Pb3SSe2 (space group P-3m1, trigonal), (0001)-plane biaxial strain: +1.5%, cell clamped out of plane by DFT (r2SCAN) (remark: without LO-TO splitting) → maximum zone-center phonon frequency (no LO-TO splitting) 194 cm⁻¹